Calculated properties

* F-covered AlN(0001) (3 F per 4 topmost Al), C atom (bonded to 2 O and C) of intact adsorbed acetic acid, coverage 1.00 per nm²: r2SCAN+rVV10 (remark: the slab has an unscreened polarization field; a bond of the surface opens) shortest bond length C-O 1.23 Å, longest bond length C-O 1.37 Å, bond length C-C 1.47 Å, height above the adsorbate-free surface's top heavy atom 0.6 Å